{"compound": "amorphous 2:3:1 indium-gallium-zinc oxide", "system": "O atom (bonded to 2 In and 2 Ga; to 1 In and 2 Ga without the defect; 3.42 Å from the defect) at an O vacancy (charge +2; the missing O was bonded to 1 In and 2 Ga; nearest metals Ga at 2.0 Å, In at 2.0 Å, Ga at 3.0 Å, Ga at 3.1 Å and Ga at 3.5 Å)", "method": "r2SCAN", "remark": "such values missed their lab check; a learned potential made the glass", "quadrupole coupling C_Q of ¹⁷O [MHz]": -1.82, "field-gradient asymmetry η": 0.83}